formula	symmetry	case	functional	remark	result
Pd5Al2	Pnma, orthorhombic	-	r²SCAN	-	mean Pd Bader volume 17.7 Å3; mean Al Bader volume 6.2 Å3
Au2SbTe	R-3m, rhombohedral	-	r²SCAN	-	EFG tensor eigenvalue Vzz for Sb -3.16 ×10²¹ V/m²; EFG asymmetry parameter η at the Sb site 0.00; Sb quadrupolar coupling constant CQ (absolute value) 41.5 MHz; highest zero-field quadrupole resonance frequency of the Sb nuclei 12.4 MHz; EFG tensor eigenvalue Vzz for Te 12.6 ×10²¹ V/m²; EFG asymmetry parameter η at the Te site 0.00
BaSrMgP2	Cmc21	-	r2SCAN+rVV10	-	volume per atom 28.2 Å^3/atom
fluorite-type LuH2	Fm-3m	-	r²SCAN	-	free-carrier plasma energy without interband screening 5.28 eV; lowest plasmon frequency 1.82 eV; onset of interband transitions 2.37 eV; spectral width of the transmission window above the plasmon 0.55 eV; αs (opaque sample) 44 %; T_vis of a 10 nm film 87 %
Sc4RhZnGa2	R-3m, rhombohedral	-	r²SCAN	-	Ga 4s orbital occupancy per atom 1.3; Ga 4s-band center vs. EF (occupied states) -6.81 eV; Ga 4p orbital occupancy per atom 2.8; Ga 4p-band center vs. EF (occupied states) -2.45 eV
Sc3Ir2Ga	P4/mmm, tetragonal	-	r²SCAN	-	⟨ε2^inter⟩ (800–2500 nm) 39
V2O3F3	P1, triclinic	-	r2SCAN+U	-	energy separation to the next valence band of the same spin 0.03 eV
MgGa6Al2	C2/c	-	r²SCAN	-	enthalpy of formation 0.04 eV per atom
V12WAl3	Pmmm, orthorhombic	-	r²SCAN	-	partial DOS of V 3d states at EF per eV and V atom 1.37; partial DOS of W 5d states at EF per eV and W atom 0.29; partial DOS of Al 3p states at EF per eV and Al atom 0.22
CaZn2Ti8O19	P1	-	r²SCAN	-	effective electron mass along a direction 6° from [010] 9.8 m₀; conduction-band effective mass at 15° from the normal to the (001) plane 14 m₀; electron effective mass m* along a direction tilted 4° from the reciprocal axis a* 24 m₀
Sc2ZrPt2	P4/mbm, tetragonal	-	r²SCAN	-	free-carrier plasma energy without interband screening 3.13 eV; minimum unscreened plasma energy over polarizations 3.07 eV; lowest plasmon frequency 11.80 eV; −ε′/ε″ (633 nm) 0.24; αs (opaque sample) 40 %; T_vis of a 10 nm film 27 %
MnPd5Au2	I4/mmm, tetragonal	-	r²SCAN	-	enthalpy of formation -0.24 eV per atom
Mn4Ni15Ga	P4/mmm, tetragonal	-	r²SCAN	-	enthalpy of formation -0.22 eV per atom
La4BiAs3	Pmmm, orthorhombic	-	r2SCAN+rVV10	metallic, and in good metals electrons carry most of the heat	ratio of bulk to shear moduli (K/G) 1.63; longitudinal acoustic velocity 4.26 km s⁻¹; transverse speed of sound 2.47 km s⁻¹; average sound velocity 2.74 km s⁻¹; Debye temperature 260 K; κph,min 0.52 W/(m·K)
Ca2MgSbO6	P21/c, monoclinic	-	r²SCAN	-	C44 65.1 GPa; C55 59.3 GPa; C66 52.5 GPa; C15 -0.3 GPa; C25 0.7 GPa; C35 6.4 GPa
BaPdBiSb	Cmcm	121Sb Mössbauer spectrum	r2SCAN+rVV10	-	Sb Mössbauer shift δ (w.r.t. InSb) -0.52 mm/s; Sb quadrupole interaction eQV_zz -13.91 mm/s; EFG tensor eigenvalue Vzz for Sb 31.7 ×10²¹ V/m²; EFG asymmetry parameter η at the Sb site 0.66